Crystal & Case & Method & Remark & ¹⁷O QCC (C_Q) [MHz] & EFG tensor asymmetry \\
\hline
amorphous InGaZnO4 quenched at 3 K/ps & O atom (of a hydroxyl; neighbours Ga at 1.84 Å (which has 4 O), Zn at 2.00 Å (5 O); H at 1.001 Å; 1.0 Å from the defect) at interstitial H (charge -1; as a hydroxyl; nearest metals Ga at 2.2 Å, In at 2.5 Å, Zn at 2.6 Å, Ga at 2.7 Å and Ga at 2.8 Å) & LAK on r2SCAN geometries & such values missed their lab check; a learned potential made the glass; it may ionize in a larger cell; metals trap two of the electrons, and in HSE06 such forms are almost never as stable as charge +1; includes a lasting rearrangement of the glass & 5.73 & 0.65 \\